First-principles data

1. cubic NiGa (Pm$\bar{3}$m), [001](110) slip: PBEsol on r2SCAN geometries (remark: not checked against measurements) unstable stacking energy, atoms relaxed only perpendicular to the fault plane 745 mJ/m²
2. cubic GaAs (F$\bar{4}$3m), shear displacement of 1/2[1$\bar{1}$0] across the (111) slip plane, shuffle set, free-hole concentration of 10×10²⁰ cm⁻³: LDA on r2SCAN geometries (remark: not checked against measurements) unstable stacking energy, atoms relaxed only perpendicular to the fault plane 1164 mJ/m²
3. hexagonal AlN (P6$_3$mc), shear displacement of 1/3[1$\bar{1}$00] across the (0001) slip plane, glide-type plane, not shuffle: DFT-r2SCAN (remark: not checked against measurements) unstable stacking energy, atoms relaxed only perpendicular to the fault plane 2485 mJ/m², position of the unstable stacking fault as a fraction of the slip vector (normal relaxation only) 0.5, τ$_{max}$ (relaxed only along the normal) 43.21 GPa, γ-surface energy at the full slip vector, atoms relaxed only perpendicular to the slip plane 208 mJ/m²
4. Si (Fd-3m), slip by 1/2[1-10] on (111), in the shuffle set, with 2×10²⁰ free holes per cm³: LDA on r2SCAN geometries (remark: not checked against measurements) unstable stacking energy, atoms relaxed only perpendicular to the fault plane 1488 mJ/m²
5. cubic MgO (Fm$\bar{3}$m), shear displacement of 1/2[1$\bar{1}$0] across the (110) slip plane, 2% biaxial compressive strain in the plane: DFT-r2SCAN (remark: not checked against measurements) unstable stacking energy, atoms relaxed only perpendicular to the fault plane 1263 mJ/m², position of the unstable stacking fault as a fraction of the slip vector (normal relaxation only) 0.5, τ$_{max}$ (relaxed only along the normal) 16.31 GPa
6. hexagonal Be (P6$_3$/mmc), shear displacement of 1/3[$\bar{1}$2$\bar{1}$0] across the (10$\bar{1}$1) slip plane: PBEsol on r2SCAN geometries (remark: not checked against measurements) unstable stacking energy, atoms relaxed only perpendicular to the fault plane 1700 mJ/m²
7. hexagonal NbSi$_2$ (P6$_2$22), shear displacement of 1/3[11$\bar{2}$0] across the (0001) slip plane, interplanar spacing 2.19 Å at the slip plane: DFT-r2SCAN (remark: not checked against measurements) unstable stacking energy, atoms relaxed only perpendicular to the fault plane 2168 mJ/m², position of the unstable stacking fault as a fraction of the slip vector (normal relaxation only) 0.25, τ$_{max}$ (relaxed only along the normal) 25.97 GPa
8. AlAs (F-43m), slip by 1/2[1-10] on (111), in the glide set: LDA on r2SCAN geometries (remark: not checked against measurements) unstable stacking energy, atoms relaxed only perpendicular to the fault plane 3757 mJ/m²
9. Al (Fm-3m), slip by 1/6[11-2] on (111): LDA on r2SCAN geometries (remark: not checked against measurements) unstable stacking energy, atoms relaxed only perpendicular to the fault plane 172 mJ/m², γ-surface energy at the full slip vector, atoms relaxed only perpendicular to the slip plane 132 mJ/m²
10. hexagonal SiC (P6$_3$mc), shear displacement of 1/3[2$\bar{1}$$\bar{1}$0] across the (0001) slip plane, 4H stacking, slip between the widely spaced planes (shuffle set): PBEsol on r2SCAN geometries (remark: not checked against measurements) unstable SFE with both in-plane and out-of-plane relaxation 3605 mJ/m²
11. hexagonal InN (P6$_3$mc), shear displacement of 1/3[1$\bar{1}$00] across the (0001) slip plane, glide set, electron-doped to 2×10²⁰ e⁻/cm³: LDA on r2SCAN geometries (remark: not checked against measurements) unstable stacking energy, atoms relaxed only perpendicular to the fault plane 1486 mJ/m², γ-surface energy at the full slip vector, atoms relaxed only perpendicular to the slip plane 67.4 mJ/m²
12. cubic GaSb (F$\bar{4}$3m), shear displacement of 1/6[11$\bar{2}$] across the (111) slip plane, slip between the narrowly spaced planes (glide set), 10×10²⁰ valence-band holes per cubic centimetre: PBEsol on r2SCAN geometries (remark: not checked against measurements) unstable stacking energy, atoms relaxed only perpendicular to the fault plane 866 mJ/m², γ-surface energy at the full slip vector, atoms relaxed only perpendicular to the slip plane 40.3 mJ/m²
13. Rh (Fm-3m), slip by 1/6[11-2] on (111): LDA on r2SCAN geometries (remark: not checked against measurements) unstable stacking energy, atoms relaxed only perpendicular to the fault plane 551 mJ/m², γ-surface energy at the full slip vector, atoms relaxed only perpendicular to the slip plane 234 mJ/m²
14. cubic ZnSe (F$\bar{4}$3m), shear displacement of 1/2[1$\bar{1}$0] across the (111) slip plane, shuffle set, normal strain of +3% (positive = tensile), energies as enthalpies at that constant normal stress: LDA on r2SCAN geometries (remark: not checked against measurements) unstable stacking energy, atoms relaxed only perpendicular to the fault plane 858 mJ/m²
15. hexagonal ZnS (P6$_3$mc), shear displacement of 1/3[$\bar{1}$2$\bar{1}$0] across the (10$\bar{1}$0) slip plane, interplanar spacing 2.20 Å at the slip plane: PBEsol on r2SCAN geometries (remark: not checked against measurements) unstable SFE with both in-plane and out-of-plane relaxation 809 mJ/m²
16. tetragonal WSi$_2$ (I4/mmm), [100](010) slip, interplanar spacing 1.61 Å at the slip plane: DFT-r2SCAN (remark: not checked against measurements) unstable stacking energy, atoms relaxed only perpendicular to the fault plane 2384 mJ/m², position of the unstable stacking fault as a fraction of the slip vector (normal relaxation only) 0.5, τ$_{max}$ (relaxed only along the normal) 25.10 GPa
17. CdS (P63mc), slip by [0001] on (10-10), between atomic planes 2.40 Å apart: DFT-r2SCAN (remark: not checked against measurements; a relaxation didn't converge; the crystal came apart on this path, so it's no barrier to slip) unstable stacking energy, atoms relaxed only perpendicular to the fault plane 1200 mJ/m², position of the unstable stacking fault as a fraction of the slip vector (normal relaxation only) 0.5, τ$_{max}$ (relaxed only along the normal) 8.29 GPa
18. hexagonal Zr (P6$_3$/mmc), shear displacement of 1/3[$\bar{1}$2$\bar{1}$0] across the (10$\bar{1}$0) slip plane, ε$_∥$ = +2% (biaxial, in-plane, tension positive): DFT-r2SCAN (remark: not checked against measurements) unstable stacking energy, atoms relaxed only perpendicular to the fault plane 318 mJ/m², position of the unstable stacking fault as a fraction of the slip vector (normal relaxation only) 0.37, τ$_{max}$ (relaxed only along the normal) 4.23 GPa
19. cubic BAs (F$\bar{4}$3m), shear displacement of 1/2[1$\bar{1}$0] across the (111) slip plane, shuffle-type slip, 2×10²⁰ e⁻/cm³ of free carriers: LDA on r2SCAN geometries (remark: not checked against measurements) unstable SFE with both in-plane and out-of-plane relaxation 2717 mJ/m²
20. cubic InP (F$\bar{4}$3m), shear displacement of 1/6[11$\bar{2}$] across the (111) slip plane, glide set, electron-doped to 2×10²⁰ e⁻/cm³: LDA on r2SCAN geometries (remark: not checked against measurements) unstable stacking energy, atoms relaxed only perpendicular to the fault plane 1165 mJ/m², γ-surface energy at the full slip vector, atoms relaxed only perpendicular to the slip plane 24.9 mJ/m²
21. orthorhombic Ag$_3$Sn (Pmmn), [100](010) slip, sheared between atomic layers spaced 2.40 Å, unit-cell edges in the order b < c < a: PBEsol on r2SCAN geometries (remark: not checked against measurements) unstable stacking energy, atoms relaxed only perpendicular to the fault plane 423 mJ/m²
22. hexagonal BeO (P6$_3$mc), shear displacement of 1/3[2$\bar{1}$$\bar{1}$0] across the (0001) slip plane, shuffle-set slip: PBEsol on r2SCAN geometries (remark: not checked against measurements) unstable SFE with both in-plane and out-of-plane relaxation 2515 mJ/m²
23. Au (Fm-3m), slip by 1/6[11-2] on (111), under 3% compressive strain along the plane's normal, counting the work against that constant stress: PBEsol on r2SCAN geometries (remark: not checked against measurements) unstable stacking energy, atoms relaxed only perpendicular to the fault plane 151 mJ/m², γ-surface energy at the full slip vector, atoms relaxed only perpendicular to the slip plane 60.4 mJ/m²
24. Hf (P63/mmc), slip by 1/3[-12-10] on (10-10), under 2% tensile biaxial strain in the plane: PBEsol on r2SCAN geometries (remark: not checked against measurements) unstable stacking energy, atoms relaxed only perpendicular to the fault plane 452 mJ/m²
25. PtSi (Pnma), slip by [100] on (010), between atomic planes 1.80 Å apart, axes b < a < c: PBEsol on r2SCAN geometries (remark: not checked against measurements) unstable stacking energy, atoms relaxed only perpendicular to the fault plane 1805 mJ/m²
26. hexagonal Zn (P6$_3$/mmc), shear displacement of 1/3[$\bar{1}$2$\bar{1}$0] across the (10$\bar{1}$0) slip plane: DFT-r2SCAN (remark: not checked against measurements) unstable stacking energy, atoms relaxed only perpendicular to the fault plane 680 mJ/m², position of the unstable stacking fault as a fraction of the slip vector (normal relaxation only) 0.5, τ$_{max}$ (relaxed only along the normal) 8.52 GPa
27. Mo (Im-3m), slip by 1/2[1-11] on (110), under 2% tensile biaxial strain in the plane: DFT-r2SCAN (remark: not checked against measurements) unstable stacking energy, atoms relaxed only perpendicular to the fault plane 1576 mJ/m², position of the unstable stacking fault as a fraction of the slip vector (normal relaxation only) 0.5, τ$_{max}$ (relaxed only along the normal) 19.45 GPa
28. hexagonal Os (P6$_3$/mmc), shear displacement of 1/3[$\bar{1}$2$\bar{1}$0] across the (10$\bar{1}$0) slip plane, 2% biaxial compressive strain in the plane: PBEsol on r2SCAN geometries (remark: not checked against measurements) unstable stacking energy, atoms relaxed only perpendicular to the fault plane 1382 mJ/m²
29. cubic Pd (Fm$\bar{3}$m), shear displacement of 1/6[11$\bar{2}$] across the (111) slip plane, ε$_∥$ = +2% (biaxial, in-plane, tension positive): PBEsol on r2SCAN geometries (remark: not checked against measurements) unstable stacking energy, atoms relaxed only perpendicular to the fault plane 289 mJ/m², γ-surface energy at the full slip vector, atoms relaxed only perpendicular to the slip plane 183 mJ/m²
30. cubic CuZn (Pm$\bar{3}$m), [001](110) slip: PBEsol on r2SCAN geometries (remark: not checked against measurements) unstable stacking energy, atoms relaxed only perpendicular to the fault plane 1008 mJ/m²
31. cubic Al$_3$Sc (Pm$\bar{3}$m), shear displacement of 1/2[1$\bar{1}$0] across the (111) slip plane, glide-plane interlayer distance 2.43 Å, stretched 3% perpendicular to the slip plane, enthalpy at that constant normal stress: LDA on r2SCAN geometries (remark: not checked against measurements) unstable SFE with both in-plane and out-of-plane relaxation 604 mJ/m²
32. cubic PbS (Fm$\bar{3}$m), shear displacement of 1/2[1$\bar{1}$0] across the (111) slip plane: HSE06 on r2SCAN geometries (remark: not checked against measurements; the crystal is soft or unstable, so it depends on the cell's height) unstable stacking energy, atoms relaxed only perpendicular to the fault plane 489 mJ/m²